DFT results

DFT (PBE) run on ordered Ga0.5Al0.5P in P-4m2, no. 115, same cell size and shape as GaAlAs2 (remark: doubtful) finished: εs = 13.5
DFT (PBEsol) run on Mn2FeNi9 in Cmmm, no. 65, under biaxial strain of +1% in the (001) plane finished: cell volume per atom = 10.8 Å3/atom
DFT (PBEsol) run on Fe2CoPt2 in I4mm, no. 107 finished: cell volume per atom = 12.9 Å3/atom
SCAN run on Li2Pb2Mg2O5 in P-3m1, no. 164 finished: cell volume per atom = 11.7 Å3/atom